* MgCd2ZnS4 in P3m1, +1.6% uniaxial strain along [11-20]: PET-OMat-S (machine-learned potential) strain energy 1.037 meV/atom, uniaxial stress (tension positive) 0.855 GPa
* SnPb2SiGe4 in Amm2, under biaxial strain of -0.75% in the (010) plane: SevenNet-l3i5 (machine-learned potential) strain energy 0.734 meV/atom, mean in-plane normal stress in the tension-positive convention -0.541 GPa
* perovskite-type RbNbO3 in Amm2, +2.4% uniaxial strain along [001], other dimensions held: rev-vdW-DF2 strain energy 3.387 meV/atom, uniaxial stress (tension positive) 3.062 GPa
* Ba2ZrTiO6 in P4/mmm, under biaxial strain of +2.4% in the (001) plane: MACE-MPA-0 (machine-learned potential) strain energy 14.63 meV/atom, mean in-plane normal stress in the tension-positive convention 6.545 GPa
* W3MoO12 in P4, uniaxial strain ε = -1% along [001]: PBE strain energy 0.430 meV/atom, uniaxial stress (tension positive) -0.943 GPa
* HfMoO5 in Pm, under biaxial strain of +3% in the (001) plane: PET-OMat-S+D3(BJ) (machine-learned potential) strain energy 18.85 meV/atom, mean in-plane normal stress in the tension-positive convention 6.753 GPa
* paraelectric LiTaO3, uniaxial strain ∥ [1-100]: -2.25%, transverse dimensions constant: PBEsol strain energy 5.118 meV/atom, uniaxial stress (tension positive) -6.995 GPa
* Ni5Te8 in P-3m1, under biaxial strain of -0.8% in the (11-20) plane: PET-OMat-S (machine-learned potential) strain energy 0.876 meV/atom, mean in-plane normal stress in the tension-positive convention -0.832 GPa
* Al4PAsSb2 in Cm, under biaxial strain of +1% in the (100) plane: MACE-MPA-0+D3(BJ) (machine-learned potential) strain energy 2.023 meV/atom, mean in-plane normal stress in the tension-positive convention 1.296 GPa
* CoGa3 in P4_2/mnm, uniaxial strain ∥ [001]: -1.5%, transverse dimensions constant: PBEsol strain energy 2.091 meV/atom, uniaxial stress (tension positive) -2.500 GPa
* BaSrTi2O6 in P4mm, under biaxial strain of -0.8% in the (001) plane: rigid-ion Morse (force field) (remark: doubtful) strain energy 1.185 meV/atom, mean in-plane normal stress in the tension-positive convention -1.934 GPa
* CoAl7 in Pmmm, under biaxial strain of +1% in the (001) plane: SevenNet-l3i5 (machine-learned potential) (remark: doubtful: it relaxed to a cell whose proportions differ from the given one's by over 8%) strain energy 0.645 meV/atom, mean in-plane normal stress in the tension-positive convention 0.679 GPa
* HfTiO4 in P-421m, +2.25% shear strain between [100] and [001]: SevenNet-l3i5 (machine-learned potential) strain energy 1.789 meV/atom, τ_shear 2.179 GPa
* monoclinic Cu2GeS3, ε_biax = +2% in the (001) plane, all other strains zero: CHGNet 0.3.0 (machine-learned potential) strain energy 6.695 meV/atom, mean in-plane normal stress in the tension-positive convention 2.649 GPa
* In3PSb2 in I4/mmm, uniaxial strain ∥ [100]: +1.6%, transverse dimensions constant: SevenNet-0 (machine-learned potential) strain energy 1.481 meV/atom, uniaxial stress (tension positive) 1.081 GPa
* Rh2NiCu2Al5 in C2/m, uniaxial strain ε = -0.8% along [010]: SevenNet-0 (machine-learned potential) strain energy 0.288 meV/atom, uniaxial stress (tension positive) -0.828 GPa
* Pt5TlSi in P4/mmm, +1.5% biaxial strain in the (001) plane: SevenNet-0 (machine-learned potential) strain energy 3.760 meV/atom, mean in-plane normal stress in the tension-positive convention 2.347 GPa
* TiMoCoAu in P4mm, under biaxial strain of -1.6% in the (001) plane: PET-OMAD-S (machine-learned potential) strain energy 6.940 meV/atom, mean in-plane normal stress in the tension-positive convention -4.697 GPa
* Rb2GeSe3 in C2/m, under biaxial strain of +1.5% in the (001) plane: PBEsol strain energy 1.155 meV/atom, mean in-plane normal stress in the tension-positive convention 0.377 GPa
* AlGaO3 in R3c, under biaxial strain of -2% in the (11-20) plane: PBE+D3 strain energy 10.08 meV/atom, mean in-plane normal stress in the tension-positive convention -8.971 GPa
* BaSrZrSnO6 in F-43m, +3% uniaxial strain along [001], other dimensions held: PBEsol (remark: doubtful) strain energy 10.93 meV/atom
* Cd2SnMgO4 in Pmm2, under biaxial strain of -0.8% in the (001) plane: PBE strain energy 0.632 meV/atom, mean in-plane normal stress in the tension-positive convention -0.766 GPa
* SnSi4C5 in Imm2, under biaxial strain of -1.5% in the (001) plane: PET-OMAD-S (machine-learned potential) strain energy 5.824 meV/atom, mean in-plane normal stress in the tension-positive convention -5.614 GPa
* ScTaO4 in Cmc2_1, under biaxial strain of +1% in the (001) plane: SevenNet-l3i5 (machine-learned potential) strain energy 2.416 meV/atom, mean in-plane normal stress in the tension-positive convention 2.946 GPa